DFT results

compound  symmetry  case  functional  remark  result
BaSi6N8O  Imm2  -3.6% biaxial strain in the (001) plane  r²SCAN  -  total energy per atom referenced to zero strain 45.17 meV per atom; mean in-plane normal stress in the tension-positive convention -17.50 GPa
CsKS  P4/nmm, no. 129  -  PET-OMAD-S+D3(BJ) (machine-learned potential)  -  V/N 32.3 A^3/atom
In7As4Sb3  R3m, no. 160  -  r²SCAN+D4  doubtful: it includes the strain energy of another functional's geometry  formation energy from the elements -0.28 eV per atom
Ru5Ge  P-3m1, no. 164  using the Fe5Ge cell parameters  r²SCAN  without LO-TO splitting  ω_max(Γ) 317 cm^-1
Ca2CuPt3  R-3m, no. 166  -  PET-OMat-S (machine-learned potential)  -  V/N 18.5 A^3/atom
CaO  -  under biaxial strain of +2% in the (110) plane  rigid-ion Morse (force field)  -  total energy per atom referenced to zero strain 7.144 meV per atom; mean in-plane normal stress in the tension-positive convention 4.083 GPa
Hf4O2AsTe  P-6m2, no. 187  -  r²SCAN  -  V/N 16.5 A^3/atom
In5AlAs6  P3m1, no. 156  uniaxially strained by -1.5% along [1-100]  PET-MAD-S 1.6+D3(BJ) (machine-learned potential)  -  lowest Γ-point phonon frequency excluding acoustic modes (imaginary reported as negative) 28.65 cm^-1